Computed values

a Ge dangling bond (backed by three Ge) near the interface of SiO2 on Ge(001), 1.1 Å into the Ge from interface 2, total charge 0, reaction: Ge• + H2O → Ge-OH + H / RPBE (remark: one path at one site in one model; the released atom ends up bonded, not free; a higher saddle may be missing; not checked against measurements) / energy of the transition state relative to the neutral dangling bond alone and H2O in the gas: 1.86 eV
Si₂Ge-back-bonded Ge dangling bond near the interface of SiO2 with strain-free Si0.75Ge0.25(001), 1.4 Å into the Si0.75Ge0.25 from interface 1, total charge 0, reaction: Ge• + H2O → Ge-OH + H / r2SCAN+rVV10 (remark: one path at one site in one model; the released atom ends up bonded, not free; more than one step, with one saddle converged; not checked against measurements) / energy of the transition state relative to the neutral dangling bond alone and H2O in the gas: 1.51 eV